Computed values

The reaction O-[C5H13O2Si]* + Ru(EtCp)2 → O-Ru(EtCp)* + [C5H13O2Si]EtCp (Ru(EtCp)2 = bis(ethylcyclopentadienyl)ruthenium) at a full inhibitor layer of trimethoxy(propyl)silane (bound by Si(nPr)(OMe)3 + H* → SiC5H13O2* + CH4O; 1.6 per nm²), less one molecule per cell, on amorphous Ta2O5 with 4.7 OH per nm² (1.27 nm² cell, gas at 10 Pa) was studied in transition-state theory on r²SCAN+rVV10 (remark: not checked against measurements; from a constrained structure, not a true saddle; one patch of a glass that a learned potential made; the slab has a lower form; with estimated vibrations), where its log10 A (s⁻¹), reaction from the adsorbed state, 250 °C equals 12.0 and its log10 of the forward rate constant from the adsorbed state (s⁻¹) at 250 °C equals -40.2.